| Crystal | Space group | Functional | Result |
|---|---|---|---|
| Au2 F8 Ni1 | P2_1/c | r2SCAN+U | 3d-projected electron count per Ni site in the occupied bands 8.1; centroid of the occupied Ni 3d PDOS (E_VBM = 0) -2.09 eV; 5d-projected electron count per Au site in the occupied bands 8.6; centroid of the occupied Au 5d PDOS (E_VBM = 0) -2.75 eV; 2p-projected electron count per F site in the occupied bands 5.6; centroid of the occupied F 2p PDOS (E_VBM = 0) -3.16 eV |
| Cu2 F2 O1 | Fddd | r2SCAN+U | average spin moment ms per Cu site including the moments it induces 1 μ_B |